Computed values

Within HSE06, Hf3TiIn (Imm2) (+1% uniaxial strain along [100]) is found to have a volume of 21.4 Å^3/atom.
Within revTPSS, Hf4SbAs3Bi4 (I4mm) (remark: doubtful: it includes the strain energy of another functional's geometry) is found to have a ΔEf of -0.23 eV per atom.
Within r2SCAN, tetragonal Hf1 Mg1 N2 (I41/amd) ([100] axis strained by +3.6%, remaining dimensions unchanged) is found to have a nearest-neighbor distance averaged over all atoms of 2.188 Å, a shortest Hf nearest-neighbour distance of 2.178 Å and a longest Hf bond length in the first coordination shell of 2.284 Å.
Hf3N (P6322) was studied in PBEsol, where its DOS within ~0.2 eV of EF equals 0.421 states/eV per atom, its polycrystalline shear modulus in the Voigt-Reuss-Hill approximation equals 83.37 GPa, its E_VRH equals 213.7 GPa, its elastic modulus C11 equals 269.8 GPa, its elastic modulus C12 equals 116.7 GPa and its elastic modulus C13 equals 99.28 GPa.
Within HSE06, Sc2S (P63/mmc) (remark: doubtful: it includes the strain energy of another functional's geometry) is found to have a ΔEf of -1.29 eV per atom.
post-perovskite calcium stannate was studied in PBEsol, where its lowest q = 0 optical phonon frequency ν_opt (minus sign if imaginary) equals 84.97 cm⁻¹, its ε∞ (isotropic average) equals 4.338 and its mean long-wavelength refractive index equals 2.083.
Within HSE06, tetragonal Ag2 Pd1 Ti3 (P4/mmm) (remark: doubtful: it includes the strain energy of another functional's geometry) is found to have a ΔEf of -0.15 eV per atom.
Within r2SCAN, orthorhombic ordered Sn0.5Ge0.2Si0.3 (Imm2) is found to have a ΔEf of 0.13 eV per atom.
Within HSE06, orthorhombic Hf4 Ni1 Zn1 (Cmmm) (in the unit cell of Hf4PdZn) is found to have a DOS within ~0.2 eV of EF of 0.335 states/eV per atom.
Within MACE-MPA-0 (machine-learned potential), tetragonal Al6 Ca1 Pd1 (P4/mmm) ((001) biaxial strain, ε = -2.4%) (remark: without LO-TO splitting) is found to have a highest-frequency Γ mode without LO–TO splitting of 362 cm⁻¹.
Within r2SCAN, cubic Al1 Cd1 Ir1 Ti1 (F-43m) is found to have a ΔEf of -0.51 eV per atom.
Within r2SCAN, Sr2Ag3In (Cm) (at 2 GPa) (remark: without LO-TO splitting) is found to have a highest-frequency Γ mode without LO–TO splitting of 150 cm⁻¹.
Within PBEsol, rhombohedral Ni3 O6 Pt1 (R3) is found to have a ΔEf of -0.73 eV per atom.
B2 ScAg (Pm-3m) was studied in PET-OMAD-S (machine-learned potential), where its longitudinal sound velocity vl (polycrystalline) equals 4.421 km/s, its isotropic aggregate VS equals 2.213 km/s and its Debye temperature (elastic) equals 275.4 K.
trigonal Bi1 Br6 Cs1 Sr1 (P312) was studied in PBEsol+D3(BJ), where its average electron effective mass equals 1.10 m_0.
Within PBEsol, In2Ga5Sb7 (R3m) is found to have a volume of 30.3 Å^3/atom.
Within PET-OMat-S (machine-learned potential), cubic Be4 O1 Se3 (P-43m) (uniaxial strain ε = -1% along [110]) is found to have a volume of 14.2 Å^3/atom.
Within PBEsol, orthorhombic Bi1 K3 Se4 (Cmmm) (remark: doubtful) is found to have a DOS within ~0.2 eV of EF of 0.388 states/eV per atom.
tetragonal Ga1 P1 Se4 (P-42c) was studied in PBEsol+D3(BJ) (remark: doubtful: it relaxed to a cell whose proportions differ from the given one's by over 8%), where its volume equals 25.1 Å^3/atom.
monoclinic Ag1 Al4 Au4 Sr2 Zn1 (C2/m) was studied in PBEsol, where its DOS within ~0.4 eV of EF equals 0.335 states/eV per atom, its polycrystalline shear modulus in the Voigt-Reuss-Hill approximation equals 35.58 GPa, its E_VRH equals 92.18 GPa, its highest Γ-point phonon frequency of the simulation cell equals 302.1 cm⁻¹, its ΔE_mix vs. P-3m1 SrAu2AgAl2 and P-3m1 SrAu2ZnAl2 equals -4.560 meV atom⁻¹ and its polycrystalline Poisson's ratio ν (Hill average) equals 0.295.
cubic ordered Si0.5Ge0.5 (I213) was studied in HSE06, where its volume equals 19.5 Å^3/atom.
rhombohedral Ga1 P3 (R-3m) was studied in HSEsol, where its DOS within ~0.2 eV of EF equals 0.090 states/eV per atom.
Within r2SCAN, tetragonal Ni2 Rh1 Ti1 (P4/mmm) is found to have a lattice parameter along the a axis of 3.615 Å, a c lattice constant of 3.775 Å, a ρ of 9.027 g/cm3, a nearest-neighbor distance averaged over all atoms of 2.556 Å and a mean bond length at the Ni site for 12-fold coordination of 2.594 Å.
Within LDA, tetragonal Ag1 N2 P1 (I-42d) is found to have a volume of 10.6 Å^3/atom.